Computed values

Formula & System & Theory & Remark & E$_{b}$ (positive if bound) vs. interstitial F 3.8 Å into amorphous SiO$_{2}$, E$_{F}$ at the valence band maximum of amorphous InGaZnO$_{4}$ [eV] \\
\hline
defect complex of an oxygen vacancy and an added fluorine atom near the a-SiO$_{2}$/a-InGaZnO$_{4}$ heterointerface & distance from interface 1 into the amorphous SiO$_{2}$: 1.6 Å & HSE & one site in one model; includes a wider rearrangement of the stack; not checked against measurements & 2.82 \\